C₄Te₆ in P2₁/c, monoclinic
functional: rVV10
mean distance from the Te site to its first shell of neighbours: 2.108 Å